Simulation summary

## rocksalt PaAs
r2SCAN+rVV10 results
density ρ: 10.63 g/cm^3
ΔE vs. competing phases: -152 meV/atom
cohesion energy: 6.15 eV per atom
total density of states (TDOS) at EF: 0.80 per eV per atom

## sodium hexafluorotantalate [Fm-3m, no. 225]
r2SCAN results
net magnetic moment μ: 0.00 Bohr magnetons per atom